Calculated properties

## ZrCrN2 in P4/mmm
r2SCAN meta-GGA results
cell volume per atom: 10.9 Å³ per atom

## hexagonal GaP
GFN1-xTB (tight binding) results
c44: 32.17 GPa
VRH Poisson's ratio: 0.262
empirically estimated Vickers hardness: 5.910 GPa
longitudinal sound speed in the polycrystalline material: 5.717 km s⁻¹
aggregate shear-wave velocity VS: 3.248 km s⁻¹
Debye temperature (elastic): 380.6 K
lab value: GaP (F-43m): Poisson's ratio 0.31 (single crystal), Knoop hardness 9 GPa, longitudinal speed of sound 6.32 km/s (298 K), transverse speed of sound 3.75 km/s; GaP (zincblende, F-43m): Debye temperature 445 K

## L12 Pt3Mn, no spin
r2SCAN+rVV10 results
electronic density of states near the Fermi level (within about 0.4 eV): 1.810 states/eV per atom
energy relative to the FM-initialized state: 2630 meV per Mn atom

## HfZrO4 in Cmmm
DFT (PBEsol) results
mass density: 7.386 g/cm^3
average nearest-neighbor distance ⟨dNN⟩: 2.079 Å
lattice parameter along the a axis: 6.821 Å
cell length b: 6.834 Å
lattice constant c: 3.219 Å
minimum nearest-neighbour distance for Zr: 2.092 Å

## In3Ga2Sb2As3 in R3m
SevenNet-0 (machine-learned potential) results
lowest optical phonon frequency at Γ (imaginary shown as negative): 27.78 cm⁻¹

## TiGeO4 in Cmmm
PBEsol0 results
calculated smallest valence-to-conduction band gap at the same k-point: 3.452 eV

## SnGeSi3 in Cm
PET-OMat-S (machine-learned potential) results
lowest optical phonon frequency at Γ (imaginary shown as negative): 64.16 cm⁻¹

## LuYCu6 in R-3m
MACE-MPA-0 (machine-learned potential) results
K0: 79 GPa

## SiGeO4 in P21, +3% biaxial strain in the (001) plane, other dimensions held
HSE06 hybrid DFT results
calculated smallest valence-to-conduction band gap at the same k-point: 6.122 eV

## InGaSSe in P3m1, +3.6% biaxial strain in the (0001) plane
PBE+D3(BJ) results
cell volume per atom: 26.4 Å³ per atom

## Mg4Sb2Se in P4/mmm
DFT-LDA results
cell volume per atom: 25.6 Å³ per atom

## Pb4SSeTe2 in C2
DFT (PBE) results
ΔHf: -0.46 eV/atom